{"formula": "Sn2Ge5Si5", "sg": "Pm, monoclinic", "xc": "DFT-PBE", "remark": "doubtful: it includes the strain energy of another functional's geometry", "energy of formation [eV/atom]": 0.10}
{"formula": "LiSbWO6", "sg": "Imma, orthorhombic", "xc": "DFT-r2SCAN", "lattice constant a [Å]": 7.136, "lattice constant b [Å]": 7.303, "lattice constant c [Å]": 10.22, "density [g/cm³]": 5.095, "mean distance to the nearest neighbour [Å]": 1.982}
{"formula": "ZrPtGe2", "sg": "Pmc21, orthorhombic", "xc": "revTPSS", "calculated band gap [eV]": 0.00}
{"formula": "LaCu2", "sg": "P6/mmm", "case": "at 2 GPa", "xc": "DFT-PBE", "density of states within about 0.2 eV of the Fermi level [states/eV per atom]": 0.641, "mean Fermi velocity [10⁵ m/s]": 5.202}